DFT results

| Formula | Symmetry | Method | Lead of parallel spins over the best other order [meV per magnetic atom] |
|---|---|---|---|
| NaCuNiF6 | Pc | r2SCAN+U | -176 |